Computed values

When MnAu<sub>3</sub> intermetallic [P6<sub>3</sub>/mmc] is calculated with DFT-r2SCAN, the N(E<sub>F</sub>) with SOC is 0.36 per eV per atom.
When TiPd<sub>9</sub>Bi<sub>2</sub> intermetallic [P4/mmm] is calculated with DFT-r2SCAN, the N(E<sub>F</sub>) with SOC is 0.58 per eV per atom.
We ran DFT-r2SCAN on TiTa<sub>5</sub>Sn<sub>2</sub> intermetallic [P-4m2] and found that its N(E<sub>F</sub>) with SOC is 1.13 per eV per atom.
When RhIrGa2 [P4/mmm] is calculated with DFT-r2SCAN, the N(E<sub>F</sub>) with SOC is 0.45 per eV per atom.
We ran DFT-r2SCAN on MnCo3Sb12 [R-3] and found that its N(E<sub>F</sub>) with SOC is 0.18 per eV per atom.
We ran DFT-r2SCAN on Ca2Pd5Pt5 [Pmmm] and found that its N(E<sub>F</sub>) with SOC is 0.66 per eV per atom.
We ran DFT-r2SCAN on Y2RuIrGa4 [Amm2] and found that its N(E<sub>F</sub>) with SOC is 0.68 per eV per atom.
We ran r2SCAN+rVV10 on rocksalt holmium antimonide and found that its N(E<sub>F</sub>) with SOC is 0.11 per eV per atom.